DFT results

Q: What does r2SCAN+rVV10 on rev-vdW-DF2 geometries give for an ordered monolayer of the thiol C10H5F17S (R-SH → RS* + ½ H2, R = 1H,1H,2H,2H-perfluorodecyl) on (110) face of bare niobium (molecules packed at 3.72 per nm², 2 to a cell) (remark: this kind of calculation missed its lab check; such changes were mostly too negative)?
A: The WF shift vs. uncoated substrate is 0.02 eV.

Q: What does DFT (r2SCAN) give for iron replacing niobium in ζ-Nb2O5 (remark: this charge state isn't settled)?
A: The minimum Fe–O interatomic distance in charge state +7 is 1.60 Å, the magnitude of the Fe displacement from its lattice site for defect charge +7 is 1.09 Å, the minimum Fe–O interatomic distance in charge state +6 is 1.62 Å, the magnitude of the Fe displacement from its lattice site for defect charge +6 is 0.79 Å, the minimum Fe–O interatomic distance in charge state +3 is 1.69 Å and the magnitude of the Fe displacement from its lattice site for defect charge +3 is 0.67 Å.

Task: estimate the ωB97M-V/C-PCM//B3LYP-D4 result for the aqueous reaction Si(OH)3(OC(O)(CH3)) + H2O → CH3COOH + Si(OH)4 (undissociated molecules at 1 mol/L in pure water, no explicit solvent) (remark: checked against only a few measurements).
Answer: ΔG_rxn at 25 °C -23.3 kJ/mol

Task: estimate the rev-vdW-DF2 result for the band of the symmetric Ru-C stretch of CH3 bonded to three Ru (one mode per cell) at the reacting site after the step SiMe3* → SiMe2* + Me* (earlier: SiMe3(NMe2) dissociates at its bond to NMe2) on clean (0001) surface of ruthenium (slab model with a cell area of 1.0 nm²) (remark: the product may have lower forms).
Answer: mean length of the bonds involved in the stretch 2.282 Å